Simulation summary

Y8Pd24Al in Pm-3m | r2SCAN | mean net atomic charge of Y from Bader analysis: 1.76 e | mean net atomic charge of Pd from Bader analysis: -0.67 e | mean net atomic charge of Al from Bader analysis: 1.91 e